Simulation summary

compound & symmetry & theory & lattice parameter a [Å] & lattice parameter b [Å] & unit-cell edge length c [Å] \\
\hline
orthorhombic SrGdFe₂O₅ & Pmc2₁ & PBE+U & 3.923 & 7.810 & 7.900 \\